First-principles data

TaNb in Cmmm (on the lattice of TaW) was studied in AM05, where its electronic density of states near the Fermi level (within about 0.2 eV) equals 1.248 states/eV per atom and its ⟨vF⟩ equals 5.919 10⁵ m/s.
CuS in Fm-3m was studied in r2SCAN+D3(BJ), where its electronic density of states near the Fermi level (within about 0.2 eV) equals 0.503 states/eV per atom, its ⟨vF⟩ equals 7.847 10⁵ m/s and its relative total energy (P63/mmc phase taken as zero) equals 88.11 meV atom⁻¹.
CoAgLaGe2 in I-4m2 was studied in RPBE, where its electronic density of states near the Fermi level (within about 0.2 eV) equals 0.682 states/eV per atom, its DOS spin polarization near EF equals -44.91 % and its largest local magnetic moment (spin contribution) equals 1.247 Bohr magnetons.
Within DFT-PBEsol, Sr2ZrRuO6 in I4/m (at 1.5 GPa) is found to have an electronic density of states near the Fermi level (within about 0.2 eV) of 0.259 states/eV per atom, a DOS spin polarization near EF of -91.59 % and a largest local magnetic moment (spin contribution) of 1.386 Bohr magnetons.
Within PBE+SOC, Ni2PI in Cm (+3.6% biaxial strain in the (001) plane, other dimensions held) is found to have an electronic density of states near the Fermi level (within about 0.2 eV) of 0.748 states/eV per atom.
NbTaPdSe6 in Cm (-1.5% biaxial strain in the (001) plane) was studied in r2SCAN+rVV10, where its electronic density of states near the Fermi level (within about 0.2 eV) equals 0.137 states/eV per atom, its elastic strain energy equals 3.441 meV atom⁻¹ and its direction-averaged in-plane stress σip (positive for tension) equals -1.732 GPa.
BAl3Sb4 in Pmm2 was studied in DFT-PBEsol, where its electronic density of states near the Fermi level (within about 0.2 eV) equals 0.328 states/eV per atom.
Within WC, NbZrPb2O6 in P4/mmm is found to have an electronic density of states near the Fermi level (within about 0.2 eV) of 0.326 states/eV per atom.
Within DFT-PBEsol, NiHgPb4 in I422 is found to have an electronic density of states near the Fermi level (within about 0.2 eV) of 0.479 states/eV per atom.
Within DFT-PBEsol, Ru2CoHf3B3 in Amm2 (+2% biaxial strain in the (100) plane) (remark: doubtful: the average over energy may be far from the value at the Fermi level itself, and can even change the other way) is found to have an electronic density of states near the Fermi level (within about 0.2 eV) of 0.241 states/eV per atom.
Within DFT (LDA), PdCo3Fe4 in Im-3m (+3% uniaxial strain along [111]) is found to have an electronic density of states near the Fermi level (within about 0.2 eV) of 1.201 states/eV per atom, a DOS spin polarization near EF of -75.16 %, a largest local magnetic moment (spin contribution) of 2.643 Bohr magnetons, an elastic strain energy of 9.517 meV atom⁻¹ and a uniaxial tensile stress (negative in compression) of 9.022 GPa.
WMo2 in Fmmm (-0.75% biaxial strain in the (001) plane) was studied in PW91, where its electronic density of states near the Fermi level (within about 0.2 eV) equals 0.553 states/eV per atom and its ⟨vF⟩ equals 7.638 10⁵ m/s.
FePt2Li in P4/mmm was studied in DFT-PBE (remark: not the ground state), where its electronic density of states near the Fermi level (within about 0.2 eV) equals 0.729 states/eV per atom, its ⟨vF⟩ equals 3.666 10⁵ m/s, its DOS spin polarization near EF equals -53.27 % and its largest local magnetic moment (spin contribution) equals 3.072 Bohr magnetons.
Within DFT-r2SCAN, Pb4GeSn3 in P2 is found to have an electronic density of states near the Fermi level (within about 0.2 eV) of 0.153 states/eV per atom.
Within DFT-r2SCAN, AlCu2Ag in P-6m2 (remark: doubtful) is found to have an electronic density of states near the Fermi level (within about 0.2 eV) of 0.195 states/eV per atom.
Within DFT-PBE, BiGaMo6 in Pm-3 is found to have an electronic density of states near the Fermi level (within about 0.2 eV) of 0.537 states/eV per atom.
Within DFT-PBEsol, GaGe in P63/mmc (on the lattice of SnGe) (remark: doubtful: it relaxed to a cell whose proportions differ from the given one's by over 8%) is found to have an electronic density of states near the Fermi level (within about 0.2 eV) of 0.655 states/eV per atom and a ⟨vF⟩ of 7.967 10⁵ m/s.
A 2D sheet of SbVSe4 was studied in DFT-PBEsol, where its electronic density of states near the Fermi level (within about 0.2 eV) equals 0.509 states/eV per atom and its largest local magnetic moment (spin contribution) equals 0.324 Bohr magnetons.
Within revPBE, W2Ti in I4/mmm is found to have an electronic density of states near the Fermi level (within about 0.2 eV) of 0.998 states/eV per atom and a ⟨vF⟩ of 4.127 10⁵ m/s.
Ru2CeSi2 in I4/mmm was studied in DFT-r2SCAN (remark: doubtful), where its electronic density of states near the Fermi level (within about 0.2 eV) equals 1.074 states/eV per atom.
Within optB88-vdW, CoSe in P63/mmc (at 8 GPa) is found to have an electronic density of states near the Fermi level (within about 0.2 eV) of 0.893 states/eV per atom and a ⟨vF⟩ of 3.202 10⁵ m/s.
Within optB88-vdW, Sn3In2Ag2Au3 in Pm (at 3 GPa) is found to have an electronic density of states near the Fermi level (within about 0.2 eV) of 0.367 states/eV per atom.
InBSeF4 in F-43m was studied in LAK (remark: doubtful), where its electronic density of states near the Fermi level (within about 0.2 eV) equals 0.051 states/eV per atom.
Co2IrTa in P4/mmm was studied in DFT-PBEsol, where its electronic density of states near the Fermi level (within about 0.2 eV) equals 0.812 states/eV per atom, its ⟨vF⟩ equals 3.121 10⁵ m/s, its intraband plasma frequency ωp (isotropic average) equals 4.514 eV, its Drude plasma frequency for light polarized in the basal plane equals 4.306 eV, its intraband plasma energy for polarisation parallel to the c axis equals 4.905 eV and its bulk resistivity × MFP, directional mean equals 9.969 10⁻¹⁶ Ω m².